crystal, space group, case, theory, result
(110) fcc Li surface, -, film 7.6 angstroms in thickness, DFT-PBEsol, mean nearest-neighbour distance 3.040 Å; film thickness measured between the outermost atomic centers 6.125 Å; shortest interatomic distance d_min 3.013 Å
(100) MoGeSi surface, "Pnma, #62", film 6.2 angstroms in thickness, DFT-PBEsol, mean nearest-neighbour distance 2.506 Å; film thickness measured between the outermost atomic centers 5.119 Å; shortest interatomic distance d_min 2.461 Å
(100) In2O3 surface, "C2/m, #12", film 11.6 angstroms in thickness, DFT-r2SCAN, mean nearest-neighbour distance 2.089 Å; film thickness measured between the outermost atomic centers 10.26 Å; shortest interatomic distance d_min 2.049 Å
NiSi, -, "(010) film, about 10 Å thick, with Co for the outermost Ni", DFT-PBEsol, mean nearest-neighbour distance 2.293 Å; height difference Δz between the highest and lowest atoms 7.999 Å; d_NN between a substituted site and the rest of the film 2.227 Å
(010) FeB-type YNi surface, -, film 6.1 angstroms in thickness, DFT-PBEsol, mean nearest-neighbour distance 2.580 Å; film thickness measured between the outermost atomic centers 3.962 Å; shortest interatomic distance d_min 2.398 Å
(001) CuZnS4 surface, "P21/c, #14", film 5.9 angstroms in thickness, DFT-PBE, mean nearest-neighbour distance 2.184 Å; film thickness measured between the outermost atomic centers 4.283 Å; shortest interatomic distance d_min 2.071 Å
(100) PbBr2 surface, "P42/mnm, #136", film 7.0 angstroms in thickness, DFT-PBEsol, mean nearest-neighbour distance 2.835 Å; film thickness measured between the outermost atomic centers 5.418 Å; shortest interatomic distance d_min 2.801 Å
(11-20) SiC surface, "P63/mmc, #194", film 7.1 angstroms in thickness, DFT-PBEsol, mean nearest-neighbour distance 1.920 Å; film thickness measured between the outermost atomic centers 5.707 Å; shortest interatomic distance d_min 1.862 Å
(001) Sb3N5 surface, "Cmcm, #63", film 10.4 angstroms in thickness, DFT-PBEsol, mean nearest-neighbour distance 2.036 Å; film thickness measured between the outermost atomic centers 8.656 Å; shortest interatomic distance d_min 1.933 Å
MgAl2Si2, -, "(11-20) film, about 8 Å thick (on the ordered crystal's own axes), with Tl for the outermost Al", DFT-PBEsol, mean nearest-neighbour distance 2.621 Å; height difference Δz between the highest and lowest atoms 7.784 Å; d_NN between a substituted site and the rest of the film 3.013 Å
CdSn2Te3, P-3m1, "(10-10) surface, 15.5 Å film", DFT-PBE, mean nearest-neighbour distance 2.997 Å; film thickness measured between the outermost atomic centers 14.25 Å; shortest interatomic distance d_min 2.864 Å
(11-20) TaNbC surface, "P3m1, #156", film 7.8 angstroms in thickness, DFT-PBEsol, mean nearest-neighbour distance 2.112 Å; film thickness measured between the outermost atomic centers 6.066 Å; shortest interatomic distance d_min 2.082 Å